| Formula | Space group | System | Method | Remark | Result |
|---|---|---|---|---|---|
| monoclinic ZrO2 | P21/c | Si on Zr's site next to Ta on Zr's site, charge +1, atom: O with 1 Si at 1.69 Å and 3 Zr at 2.41 to 2.84 Å, 1.7 Å from the defect | PBEsol ΔSCF on r2SCAN geometries | such values missed their lab check | ΔE$_B$(O 1s) relative to the same site in the perfect lattice 0.50 eV; O 1s binding energy minus its site-averaged value in the defect-free lattice 0.72 eV |
| intermediate that forms as HF cleaves the Ga–N bond of an aqueous GaCl$_2$(H$_2$O)-NH$_2$ cluster representing GaN | - | 3 further explicit waters, etchant at 1 mol/L, a path on which the metal first binds the new group; at this point: with the bond whole and a new group other than water on the metal | B3LYP-D4/C-PCM | - | interatomic distance r(Ga-N) for the bond to the departing group 2.062 Å; interatomic distance between Ga and F in the new bond 1.894 Å; angle between the newly formed bond and the leaving-group bond 169 ° |
| RhSi (rhodium silicide) | Pnma | Au diffusion via vacancies, on Rh's site, paired with a vacancy of Rh, axes b < a < c | DFT-r2SCAN | not checked against measurements | E$_b$(solute–vacancy), with E$_b$ > 0 for attraction 0.34 eV |
| adsorbed Rh monomer at a type-B step (triangular microfacet) on Pt(111) | - | - | transition-state theory on PBEsol | the same calculation in r2SCAN+rVV10 missed its lab check on barriers; functionals disagree on its spin; the prefactor is assumed, and may be tenfold off | step-edge exchange rate per path for adatom descent at 25 °C 530 s⁻¹; step-edge exchange rate per path for adatom descent at 100 °C 47000 s⁻¹; step-edge exchange rate per path for adatom descent at 250 °C 7.7e+06 s⁻¹; step-edge exchange rate per path for adatom descent at 400 °C 1.3e+08 s⁻¹ |
| dissociation of adsorbed Zr(CH$_3$)Br$_3$ into adsorbed ZrBr$_3$ and CH$_3$ on the Al-terminated (110) surface of D0₂₃ ZrAl$_3$ | - | - | optB88-vdW//rev-vdW-DF2 | this method puts whole depositions too far uphill | ΔE$_r$ (each adsorbed species calculated separately) 0.40 eV |
| surface step NiCl$_2$* → NiCl* + Cl* on the Ni termination of δ-Ni$_2$Si(100) (cell axes b < a < c) covered beforehand with 7.6 CH$_3$ per nm² | - | 1.05 nm² cell | optB88-vdW//rev-vdW-DF2 | this method puts whole depositions too far uphill; the surface itself rearranges; the layer rearranges into a higher form than its reference, and a lower one may exist; the search may have missed a lower arrangement of the layer | ΔE$_r$ (each adsorbed species calculated separately) -0.73 eV |
| amorphous HfO2 on amorphous SiO2 | - | O vacancy with added 2 F (charge 0; 0.5 Å into the amorphous HfO2 from the interface; nearest its centre are Hf at 1.3 Å, O at 1.4 Å and F at 1.8 Å) in a stack | PBEsol on HSE06 geometries | atoms' shifts narrowly missed their lab check; one small model of the interface; includes a wider rearrangement of the stack | defect-induced initial-state O 1s binding-energy shift for one atom 2.8 Å from the defect center (higher-valued of 2 site types at that distance) 0.18 eV; defect-induced initial-state ΔE$_B$(O 1s) for one atom at a distance of 2.9 Å from the defect center 0.20 eV; defect-induced initial-state ΔE$_B$(Hf 4f) for one atom at a distance of 3.3 Å from the defect center 0.21 eV; defect-induced initial-state ΔE$_B$(O 1s) for one atom at a distance of 3.4 Å from the defect center 0.02 eV; defect-induced initial-state ΔE$_B$(O 1s) for one atom at a distance of 4.0 Å from the defect center 0.41 eV; defect-induced initial-state ΔE$_B$(O 1s) for one atom at a distance of 4.2 Å from the defect center -0.37 eV |
| zinc-blende GaAs | - | W interstitial defect, charge +2, spin 1, about C3v symmetry, nucleus: Ga with 4 As at 2.44 to 2.48 Å, 4.72 Å from the atom with the most spin, mean of 6 alike | r2SCAN on HSE06 geometries | - | N↑ − N↓ in the atom's Voronoi cell 0.005 electrons |